1. ordered HgTe0.5Se0.5 in Cmmm: r²SCAN+rVV10 density 7.52 g/cm³, energy above competing phases 67 meV/atom, cohesive energy 1.79 eV/atom, states at Fermi level 0.01 per eV per atom
2. Sc3Se3S in C2/c: r²SCAN+rVV10 density 4.41 g/cm³, energy above competing phases 8 meV/atom, cohesive energy 5.44 eV/atom, states at Fermi level 0.38 per eV per atom
3. MgIn2Ga in R3m: r2SCAN meta-GGA density 5.46 g/cm³, energy above competing phases 18 meV/atom, cohesive energy 2.43 eV/atom, states at Fermi level 0.24 per eV per atom
4. palladium(II) fluoride (PdF2) in P21/c, no spin: r2SCAN meta-GGA density 5.50 g/cm³, cohesive energy 3.31 eV/atom [observed: PdF2 (phase not stated): cohesive energy 3.46 eV per atom (heats of formation); PdF2 (tetragonal, P42/mnm): density 5.76 g/cm³ (298 K)]
5. CuPtS2 in Pnnm: r²SCAN+rVV10 density 7.70 g/cm³, energy above competing phases 67 meV/atom, cohesive energy 4.44 eV/atom, states at Fermi level 0.66 per eV per atom
6. YNiBO4 in P21/m: r²SCAN+U density 5.16 g/cm³, energy above competing phases 99 meV/atom
7. YGa4N5 in Cmc21: r2SCAN meta-GGA density 6.05 g/cm³, energy above competing phases 54 meV/atom, cohesive energy 4.80 eV/atom
8. Ti5B9C in Amm2: r2SCAN meta-GGA density 4.60 g/cm³, energy above competing phases 62 meV/atom, cohesive energy 6.79 eV/atom, states at Fermi level 0.21 per eV per atom
9. ordered Sn0.8Si0.2 in P3: r2SCAN meta-GGA density 5.23 g/cm³, states at Fermi level 0.15 per eV per atom
10. AlGe4 in P-1: r2SCAN meta-GGA density 4.69 g/cm³, energy above competing phases 78 meV/atom, cohesive energy 3.74 eV/atom, states at Fermi level 0.18 per eV per atom
11. V2Au3P3 in P-62m: r²SCAN+rVV10 density 10.43 g/cm³, energy above competing phases 357 meV/atom, cohesive energy 4.13 eV/atom, states at Fermi level 0.46 per eV per atom
12. W5AuBi in P4mm: r2SCAN meta-GGA density 16.91 g/cm³, energy above competing phases 47 meV/atom, states at Fermi level 0.40 per eV per atom